Calculated properties

CsSnS3 (P-1), at 300 K | r2SCAN+rVV10 | frequency below which heat is carried in 100 nm grains (50%) 34 cm-1 | frequency below which heat is carried in 100 nm grains (90%) 217 cm-1